Computed values

When the platinum boride Pt$_3$B (P222$_1$) is calculated with DFT (r2SCAN), the bare intraband plasma frequency ħω_p is 5.60 eV, the lowest of the three principal unscreened plasma energies is 3.81 eV, the localized surface plasmon resonance quality factor −ε$_1$/ε$_2$ at 633 nm is 0.25, the solar absorptance at zero transmittance is 36 %, the visible transmittance T$_{vis}$ at a film thickness of 10 nm is 24 % and the average interband ε₂ between 800 and 2500 nm is 38.
When the Ti-Rh-Pt-Au compound TiRhPtAu (I$\bar{4}$m2) is calculated with DFT (r2SCAN), the bare intraband plasma frequency ħω_p is 4.56 eV, the lowest of the three principal unscreened plasma energies is 4.09 eV, the lowest plasmon excitation energy is 10.82 eV, the solar absorptance at zero transmittance is 40 %, the visible transmittance T$_{vis}$ at a film thickness of 10 nm is 12 % and the hyperbolic window width is 0.00 eV.
When the Hf-Ni-Sn compound Hf$_2$Ni$_2$Sn (Cmmm) is calculated with DFT (r2SCAN), the bare intraband plasma frequency ħω_p is 4.55 eV, the lowest of the three principal unscreened plasma energies is 2.69 eV, the lowest plasmon excitation energy is 17.00 eV, the solar absorptance at zero transmittance is 45 %, the visible transmittance T$_{vis}$ at a film thickness of 10 nm is 28 % and the hyperbolic window width is 0.00 eV.
When Y$_6$Si$_2$PSe$_3$ (C2/m) is calculated with DFT (r2SCAN), the bare intraband plasma frequency ħω_p is 3.23 eV, the lowest of the three principal unscreened plasma energies is 3.00 eV, the lowest plasmon excitation energy is 16.09 eV, the interband absorption edge is 0.56 eV, the solar absorptance at zero transmittance is 63 % and the visible transmittance T$_{vis}$ at a film thickness of 10 nm is 46 %.
When tetragonal PrIr4B4 (P42/n) is calculated with DFT (r2SCAN), the bare intraband plasma frequency ħω_p is 2.44 eV, the lowest of the three principal unscreened plasma energies is 1.68 eV, the lowest plasmon excitation energy is 19.09 eV, the solar absorptance at zero transmittance is 50 %, the visible transmittance T$_{vis}$ at a film thickness of 10 nm is 23 % and the hyperbolic window width is 0.00 eV.
When the Pd-Ag compound Pd$_8$Ag (I4/mmm) is calculated with DFT (r2SCAN), the bare intraband plasma frequency ħω_p is 5.76 eV, the lowest plasmon excitation energy is 7.55 eV, the localized surface plasmon resonance quality factor −ε$_1$/ε$_2$ at 633 nm is 0.76, the solar absorptance at zero transmittance is 27 %, the visible transmittance T$_{vis}$ at a film thickness of 10 nm is 24 % and the hyperbolic window width is 0.00 eV.
When the Ca-Au-Sn compound Ca$_4$Au$_3$Sn (Pmm2) is calculated with DFT (r2SCAN), the bare intraband plasma frequency ħω_p is 3.61 eV, the lowest of the three principal unscreened plasma energies is 2.46 eV, the lowest plasmon excitation energy is 7.36 eV, the localized surface plasmon resonance quality factor −ε$_1$/ε$_2$ at 633 nm is 0.25, the solar absorptance at zero transmittance is 42 % and the visible transmittance T$_{vis}$ at a film thickness of 10 nm is 40 %.
We ran r2SCAN+rVV10 on the indium hafnium telluride InHf$_2$Te$_4$ (P2/m) and found that its bare intraband plasma frequency ħω_p is 2.77 eV, its lowest of the three principal unscreened plasma energies is 0.96 eV, its lowest plasmon excitation energy is 0.86 eV, its photon-energy span of the clear window above the plasmon is 0.00 eV, its solar absorptance at zero transmittance is 61 % and its visible transmittance T$_{vis}$ at a film thickness of 10 nm is 44 %.
When the Ba-Ag-Zn compound BaAg$_6$Zn$_2$ (P4/mmm) is calculated with DFT (r2SCAN), the bare intraband plasma frequency ħω_p is 5.45 eV, the lowest plasmon excitation energy is 7.23 eV, the localized surface plasmon resonance quality factor −ε$_1$/ε$_2$ at 633 nm is 1.9, the solar absorptance at zero transmittance is 21 %, the visible transmittance T$_{vis}$ at a film thickness of 10 nm is 38 % and the hyperbolic window width is 0.00 eV.
When the Nb-Pd-Al compound NbPd$_3$Al$_2$ (P4/mmm) is calculated with DFT (r2SCAN), the bare intraband plasma frequency ħω_p is 6.42 eV, the lowest of the three principal unscreened plasma energies is 5.51 eV, the lowest plasmon excitation energy is 16.84 eV, the localized surface plasmon resonance quality factor −ε$_1$/ε$_2$ at 633 nm is 0.63, the solar absorptance at zero transmittance is 35 % and the visible transmittance T$_{vis}$ at a film thickness of 10 nm is 42 %.
When Y2CuZn7 (P-4m2) is calculated with DFT (r2SCAN), the bare intraband plasma frequency ħω_p is 6.04 eV, the lowest of the three principal unscreened plasma energies is 5.48 eV, the lowest plasmon excitation energy is 13.07 eV, the localized surface plasmon resonance quality factor −ε$_1$/ε$_2$ at 633 nm is 1.6, the solar absorptance at zero transmittance is 28 % and the visible transmittance T$_{vis}$ at a film thickness of 10 nm is 51 %.
We ran DFT (r2SCAN) on the silver nickel selenide AgNiSe$_2$ (R$\bar{3}$m) and found that its bare intraband plasma frequency ħω_p is 4.37 eV, its lowest of the three principal unscreened plasma energies is 3.97 eV, its lowest plasmon excitation energy is 17.72 eV, its localized surface plasmon resonance quality factor −ε$_1$/ε$_2$ at 633 nm is 0.26, its solar absorptance at zero transmittance is 45 % and its visible transmittance T$_{vis}$ at a film thickness of 10 nm is 36 %.